{"compound": "ordered Sc0.8In0.2N", "space_group": "R-3m", "method": "DFT (LDA)", "remark": "doubtful: it includes the strain energy of another functional's geometry", "formation energy per atom [eV atom⁻¹]": -1.83}
{"compound": "PtZrSe2Te2", "system": "2D slab", "method": "DFT-PBEsol", "formation energy per atom [eV atom⁻¹]": -0.70}
{"compound": "Al3B3N5As", "space_group": "P3m1", "method": "PET-MAD-S 1.6 (machine-learned potential)", "remark": "doubtful: it includes the strain energy of another functional's geometry", "formation energy per atom [eV atom⁻¹]": -0.54}
{"compound": "CdSnPBi", "space_group": "R3m", "method": "DFT-PBEsol", "remark": "doubtful: it includes the strain energy of another functional's geometry", "formation energy per atom [eV atom⁻¹]": 0.04}
{"compound": "TaPtAl2", "space_group": "I4/mmm", "method": "DFT (r2SCAN)", "remark": "doubtful: it includes the strain energy of another functional's geometry", "formation energy per atom [eV atom⁻¹]": -0.33}
{"compound": "Al3Ga2N4As", "space_group": "R3m", "method": "DFT-PBEsol", "remark": "doubtful: it includes the strain energy of another functional's geometry", "formation energy per atom [eV atom⁻¹]": -0.82}
{"compound": "NbZr4O10", "space_group": "Immm", "method": "DFT-PBEsol", "formation energy per atom [eV atom⁻¹]": -3.25}
{"compound": "WTaSe4", "space_group": "Cmmm", "method": "DFT-PBEsol", "formation energy per atom [eV atom⁻¹]": -0.35}
{"compound": "NiPt2Co2Fe5", "space_group": "P4/mmm", "method": "PET-OMat-S (machine-learned potential)", "formation energy per atom [eV atom⁻¹]": -0.09}
{"compound": "Ni2RuTiSi8", "space_group": "Cmmm", "method": "revPBE", "remark": "doubtful: it includes the strain energy of another functional's geometry", "formation energy per atom [eV atom⁻¹]": -0.24}
{"compound": "InH2F", "space_group": "P4/mmm", "method": "DFT (r2SCAN)", "formation energy per atom [eV atom⁻¹]": -0.73}
{"compound": "TaBiSn2O6", "space_group": "P4/mmm", "method": "DFT (r2SCAN)", "formation energy per atom [eV atom⁻¹]": -1.43}
{"compound": "Pb2InLiO6", "space_group": "Pmm2", "method": "DFT (r2SCAN)", "remark": "doubtful: it includes the strain energy of another functional's geometry", "formation energy per atom [eV atom⁻¹]": -1.19}
{"compound": "SnGe7Si4", "space_group": "Cm", "method": "PET-OMat-S (machine-learned potential)", "formation energy per atom [eV atom⁻¹]": 0.05}
{"compound": "NbHfPb2O6", "space_group": "Fm-3m", "method": "DFT (LDA)", "remark": "doubtful: it includes the strain energy of another functional's geometry", "formation energy per atom [eV atom⁻¹]": -2.57}
{"compound": "Al7PtTi4", "space_group": "Pmmm", "method": "PET-OMat-S (machine-learned potential)", "formation energy per atom [eV atom⁻¹]": -0.53}